Heusler ScPd2Sn in Fm-3m
functional: DFT-r2SCAN
vibrational free energy (50 K): 22 meV/atom
vibrational free energy (100 K): 15 meV/atom
vibrational free energy (200 K): -11 meV/atom
vibrational free energy (298 K): -49 meV/atom
vibrational free energy (600 K): -209 meV/atom
vibrational free energy (1000 K): -482 meV/atom